DFT results

Hf<sub>4</sub>IrRh<sub>3</sub>As<sub>4</sub> [P-43m]; HSE06 (remark: doubtful: it includes the strain energy of another functional's geometry); mixing energy relative to HfRhAs and HfIrAs in the F-43m structure: -0.601 meV atom⁻¹